Computed values

| formula | space group | system | functional | remark | result | measured |
|---|---|---|---|---|---|---|
| ZrSb (001) | Cmcm | Sb termination above Zr | DFT-r2SCAN | - | surface energy γ 1.18 J m⁻² | - |
| Ba2PdAs2 (20-1) | C2/m | As termination above Ba | r2SCAN+rVV10 | - | tensile surface stress τ averaged over in-plane directions 0.5 N/m | - |
| Ba5Se4S (001) | Immm | a half layer of BaS termination above BaSe, from the bulk band edges | r2SCAN+rVV10 | - | ionization potential 4.36 eV | - |
| Sr0.875Ca0.125V3O7 | Pnma | random-alloy phase | r2SCAN+U | - | mean atomic volume 13.6 A^3/atom | - |
| Mo2.5Ta2.5Si3 | I4/mcm | random alloy | DFT-r2SCAN | - | alloy mixing energy E_mix -13.7 meV per atom; enthalpic interaction parameter -0.088 eV per shared site; calculated density 10.75 g/cm^3; (V − V_Vegard)/V_Vegard 0.0 % | - |
| Eu2Mn5Al12 | R-3m | iron dissolved at low concentration | DFT-r2SCAN | it replaces Mn | enthalpy of solution at saturation 0.23 eV; volume change -3.3 Å³ per solute atom; magnetic moment of the solute atom 2.0 μ_B | - |
| β-gallium(III) oxide | - | In_Ga-O_i associate | DFT-HSE06 | - | total spin moment for q = +1 1 μ_B; total spin moment for q = 0 0 μ_B; total spin moment for q = -2 0 μ_B | - |
| MoGa4 (100) | Im-3m | 4 Ga termination above Mo and, on the other side, Mo termination above 4 Ga | DFT-r2SCAN | - | avg. surface energy γs 1.63 J m⁻²; mean tensile surface stress τ (in-plane average) 1.4 N/m | - |
| baddeleyite-type hafnia | - | C_O-S_O associate | DFT-HSE06 | the host may rearrange around C_O–S_O(+8); C_O–S_O(+8) may not be converged; a level of C_O–S_O may be missing | total spin moment for q = +8 0 μ_B | - |
| Bi3SbTe6 | P2_1/m | V_Te defect, at (0.75, 0.25, 0.22), Wyckoff 2e, for the growth condition that minimizes the defect's E_f | r2SCAN+rVV10 with HSE06 band edges | further charges may be stable | defect formation energy E^f for a mid-gap Fermi level 0.73 eV | - |
| Cd0.938Rh0.062Se | P6_3mc | random-alloy phase | r2SCAN+rVV10 | - | avg. NN spacing (Cd–Se) 2.64 Å; avg. NN spacing (Rh–Se) 2.47 Å | - |
| LaGaTe2 | P2_1/m | F_Te defect, on the 2e position, fractional coordinates 0.7, 0.25, 0.42 | DFT-HSE06 | further charges may be stable | charge-state transition level (-/+) referenced to the VBM 1.24 eV; charge-state transition level (-/+) under the CBM 0.28 eV | - |
| hexagonal lanthana | - | B hopping between interstitial positions, charge state -1, unpaired electrons: 2 | RPA+ on HSE06's orbitals | If the spin changes on the way, to 0 unpaired electrons, the barrier in r2SCAN could be as low as 1.32 eV; If the spin changes on the way, to 0 unpaired electrons, the barrier in HSE06 could be as low as 1.39 eV; this method missed its lab check | Em in the (0 0 1) plane 1.78 eV | - |
| Sr2ZnP2 | Cmc2_1 | Zn_Sr defect, 4a site (0, 0.03, 0), most favorable growth conditions for the defect | r2SCAN+rVV10 with HSE06 band edges | - | formation energy in the +2 charge state with the Fermi level at the valence band maximum 2.11 eV; formation energy in the 0 charge state with the Fermi level at the valence band maximum 1.26 eV; formation energy in the -1 charge state with the Fermi level at the valence band maximum 3.10 eV; formation energy in the -2 charge state with the Fermi level at the valence band maximum 4.55 eV | - |
| germanium-III (100) | - | Ge termination above Ge, Ge and Ge, from the bulk band edges | DFT-HSE06 | - | ionization potential 4.90 eV | Ge (Fd-3m): ionisation energy = 4.8 eV (300 K, photoelectric threshold) |
| GdScS3 (100) | Pnma | 2 S termination above Gd | DFT-r2SCAN | - | surface energy γ 0.82 J m⁻² | - |
| C14 HfAl2 (10-10) | - | a half layer of Al termination above 2 Al and Hf2Al | DFT-r2SCAN | - | outward displacement of the outermost Al atoms relative to the slab centre -0.24 Å | - |
| HfZrO4 | Pc | Al on Hf's site next to Al on Hf's site, an ordered alloy | PBE0 | - | binding energy (positive if bound) for Al_Hf⁻ + Al_Hf⁻ ⇌ (Al_Hf–Al_Hf)²⁻ 0.13 eV | - |
| zinc-blende indium(III) arsenide | F-43m | - | r2SCAN+rVV10 | - | E_above_hull 0.0 meV per atom; E_coh 3.21 eV/atom; calculated density 5.60 g/cm^3 | cohesive energy = 145 kcal/mol (four-coordinate structure), density = 5.655 g/cm³ (single crystal, 293 K) |
| Cd4TeSe3 | R3m | Se vacancy, site 3a at 0 0 0.56 | DFT-HSE06 | further charges may be stable | charge-state transition level (0/2+) referenced to the VBM 0.72 eV; charge-state transition level (0/2+) under the CBM 0.20 eV | - |
| Cu2ZnSnS4 | I-4 | Zn on Cu's site, site 2c at 0 0.5 0.25, in the growth that favours it most | r2SCAN with HSE06 band edges | - | defect formation energy E^f for a mid-gap Fermi level 0.43 eV | - |
| Sr3GeN3 (01-12) | R-3 | Sr termination above N | DFT-r2SCAN | - | outward displacement of the outermost Sr atoms relative to the slab centre -0.04 Å | - |
| BN | - | As migration by the interstitial mechanism, zinc-blende, charge +5 | RPA+ on r2SCAN's orbitals | In r2SCAN a form with the displaced host atom further from the guest, or the host further rearranged, lies up to 1.0 eV below the lowest compact form; this method missed its lab check | migration barrier in all three dimensions 7.49 eV | - |
| Ti4Al2CN (0001) | P-3m1 | Ti termination above C | DFT-r2SCAN | - | electron work function 4.73 eV | - |
| In2MoO6 | P4_2/mnm | Nb_Mo defect | r2SCAN with HSE06 band edges | - | unpaired-spin count for q = +1 0.00; unpaired-spin count for q = 0 1; unpaired-spin count for q = -1 0.00 | - |
| Hf2TeS6 | C2/m | Nb_Hf defect | DFT-HSE06 | - | charge-state transition level (0/+) referenced to the VBM 1.02 eV; charge-state transition level (0/+) under the CBM 0.73 eV; charge-state transition level (-/0) referenced to the VBM 1.44 eV; charge-state transition level (-/0) under the CBM 0.32 eV | - |
| monoclinic fergusonite lutetium niobate | - | Lu_i defect | DFT-HSE06 | - | charge-state transition level (2+/3+) referenced to the VBM 3.57 eV; charge-state transition level (2+/3+) under the CBM 1.66 eV | - |
| monoclinic zirconium dioxide | - | Al_Zr defect, under the most favorable growth conditions for the defect | r2SCAN with HSE06 band edges | - | defect formation energy E^f for a mid-gap Fermi level 1.25 eV | - |
| bowieite (rhodium sesquisulfide) | - | (001) slab, a half layer of S termination above S and Rh | DFT-r2SCAN | - | outward displacement of the outermost S atoms relative to the slab centre -0.07 Å | - |
| Ti2Ge3Si | Pmma | neutral Ge vacancy, site 2e at 0.25 0 0.75, Ge-rich | DFT-r2SCAN | ends as Si on Ge's site beside a vacancy of Si | energy of formation with atoms fixed at their unrelaxed positions 1.33 eV; change in net magnetisation 0.0 μ_B | - |
| Cu2CdSiS4 | I-42m | (001) surface, ending in half a plane of Cu over 2 S, from the bulk band edges | DFT-r2SCAN | - | ionization potential 4.99 eV | - |
| defect chalcopyrite zinc gallium selenide | - | N_Se defect | r2SCAN with HSE06 band edges | further charges may be stable | unpaired-spin count for q = 0 1; unpaired-spin count for q = -1 0.00 | - |